According to r2SCAN, the (100) surface plane of RbLi₂F₃ in Immm (5.8 Å film) has an electron affinity of 0.57 eV.
According to r2SCAN, the (010) surface plane of PbSn₅Te₆ in C2/m (13.4 Å film) has an electron affinity of 4.04 eV.
At the r2SCAN level, the (10-10) surface of RbVBr3 in P63/mmc (19.0 Å film) shows an electron affinity of 1.92 eV.
According to PBEsol, the (110) surface plane of La₃AuS₆ in P1̄ (3.6 Å film) has an electron affinity of 4.25 eV.
According to HSE06, the (100) surface plane of Cs₂RhF₄Cl₂ in I4/mmm (10.4 Å film) has an electron affinity of 5.49 eV.
At the r2SCAN level, a 2D slab of MnPt₂Se₆ in C2/m (2 layers) shows an electron affinity of 5.04 eV.
According to PBEsol, the (100) surface plane of RaSr₂F₆ in I4/mmm (4.2 Å film) has an electron affinity of 1.15 eV.
At the PBEsol level, the (101̄0) surface plane of HgZnO₂ in R3̄m (5.5 Å film) shows an electron affinity of 5.12 eV.
At the optB88-vdW level, the (001) surface plane of BaAgI₃ in C2/m (20.3 Å film) shows an electron affinity of 2.85 eV.
At the rVV10 level, a 2D slab of InSb₃STe₅ in Cm (2 layers) (remark: doubtful) shows an electron affinity of 4.98 eV.
According to HSE06, the (11-20) surface of TiSi2C3 in P3m1 (6.3 Å film) has an electron affinity of 3.55 eV.
According to LDA, a 2D slab of Pd₂Se₃ in Cmcm (3 layers) has an electron affinity of 4.72 eV.
At the WC level, the (100) surface plane of Ba₂MgS₂I₂ in I4/mmm (5.0 Å film) shows an electron affinity of 2.29 eV.
At the HSE06 level, the (100) surface plane of orthorhombic AgInSe₂ (14.6 Å film) shows an electron affinity of 4.65 eV.
At the HSE06 level, the (100) surface plane of BaS₃ in Aea2 (10.3 Å film) shows an electron affinity of 2.70 eV.
At the r2SCAN+D3(BJ) level, a 2D slab of Hf₂SSe₃ in Pmn2₁ (1 layer) shows an electron affinity of 4.98 eV.
At the HISS+SOC level, the (11-20) surface of MgCd2S2Te in P3m1 (6.4 Å film) shows an electron affinity of 3.35 eV.
According to r2SCAN, the (101̄0) surface plane of β-NaN₃ (8.4 Å film) has an electron affinity of 1.87 eV.
At the HSE06 level, the (101) surface plane of Ca₃Al₂O₆ in I4/mmm (3.6 Å film) shows an electron affinity of 1.89 eV.
At the PBEsol level, the (110) surface plane of NaSrAs in F4̄3m (10.1 Å film) shows an electron affinity of 2.68 eV.
According to PBEsol+D3(BJ), the (001) surface plane of Sr₂SiO₄ in Fddd (9.7 Å film) has an electron affinity of 1.95 eV.
According to r2SCAN, the (11-20) surface of BeZn2Se2Te in P3m1 (6.0 Å film) has an electron affinity of 3.66 eV.
According to HSE06@PBE, the (010) surface plane of SiGe₂N₄ in P2₁/m (6.0 Å film) has an electron affinity of 4.33 eV.
At the HISS level, the (100) surface plane of Cs₂TlVSe₄ in I4̄2m (12.7 Å film) shows an electron affinity of 3.41 eV.